Q: What does optB88-vdW give for Ti3Ag3Au (Amm2) (remark: doubtful: it includes the strain energy of another functional's geometry)?
A: The total energy minus that of the Cmcm configuration in which 56% of pairs are unlike is -0.362 meV atom⁻¹.